formula & space group & method & remark & result \\
\hline
nickel monoaluminide & P6$_3$/mmc & WC & doubtful & Fermi-surface average of v$_F$ 5.861 10⁵ m/s \\
MnSnF$_4$ & C2/c & PBE+U & - & length of lattice vector a 11.82 Å; b lattice parameter 5.249 Å; c 14.00 Å; conventional unit cell angle β 99.00 deg \\
GdScIr$_4$ & F-43m & PET-OMat-S (machine-learned potential) & - & polycrystalline shear modulus in the Voigt-Reuss-Hill approximation 76.60 GPa; modulus of elasticity (Hill average) 203.7 GPa; elastic tensor component C$_{11}$ 275.8 GPa; elastic tensor component C$_{12}$ 161.6 GPa; elastic tensor component C$_{44}$ 93.26 GPa \\
Re$_2$S$_3$Te & Imm2 & optB88-vdW & doubtful: it includes the strain energy of another functional's geometry & formation enthalpy -0.27 eV atom⁻¹ \\